First-principles data

triclinic C$_2$H$_{12}$N$_2$O$_{16}$S$_3$U$_2$ (P1, No. 1) was studied in r2SCAN+rVV10 shifted to the HSE06 gap, where its direct optical absorption onset E$_{onset}$ at 1 μm⁻¹ equals 4.36 eV, its calculated E$_{onset}$ − E$_g$ equals 0.09 eV, its direct optical absorption onset E$_{onset}$ at 10 μm⁻¹ equals 4.58 eV, its α at 589 nm (direct transitions only) equals 0.00 per μm and its η$_{max}$ of an ideal 0.5 μm thick solar cell (direct transitions only) equals 0.0 %.